DFT results

Formula; System; Functional; Remark; min. N-Ga bond distance [Å]; Maximum N–Ga bond length [Å]; N–W bond length to the adsorbate [Å]
clean (10-10)-oriented GaN surface; "surface N atom (bonded to 3 Ga, and to W of the adsorbate; 0.2 Å above the adsorbate-free surface's top heavy atom) beside the adsorbed product of the step WF6 → WF5* + F*, coverage 1.01 per nm²"; r²SCAN+rVV10; the product may have lower forms; 2.05; 2.11; 1.91